Computed values

TiWSi4 in F222, -0.8% biaxial strain in the (001) plane
functional: DFT-PBE
volume per atom: 13.8 Å³ per atom

Nb<sub>2</sub>S<sub>5</sub> in I4/mmm, at 2 GPa
functional: DFT-PBEsol
DOS within ~0.2 eV of E<sub>F</sub>: 0.424 states/eV per atom

YCl<sub>3</sub> in P6<sub>3</sub>/m, at 3 GPa
functional: vdW-DF-C09
remark: doubtful
m<sub>h</sub>* (harmonic average over directions): 2.109 m_e

GaAlP<sub>2</sub> in P3m1
functional: PBE+D3
remark: without LO-TO splitting
highest optical phonon frequency at Γ: 435 1/cm